Computed values

Task: estimate the HSE06 (partly with r2SCAN force constants) + T-matrix and Boltzmann transport result for Al on C's site in 3C-SiC (F-43m) (charge +1, 2 unpaired electrons, no free-carrier scattering, 1e20 defects/cm³) (remark: the same calculation in r2SCAN missed its lab check on dopants that give free carriers; the defect's scattering is probably a little low; leaves out scattering by the defect's spin or reorientation; may not be converged in the phonon mesh; rough, as its electronic state depends on the k-points).
Answer: reduction of the lattice thermal conductivity at 300 K 64 % and added thermal resistivity at 300 K 3.3 m K/kW